Simulation summary

crystal & space group & case & theory & calculated widest gap near the Fermi level [eV] & calculated gap between filled and empty levels [eV] \\
\hline
GeSiO4 & P21/c & neutral Ge-on-Si antisite, 36-atom cell & PBE+D3 & 2.391 & 2.391 \\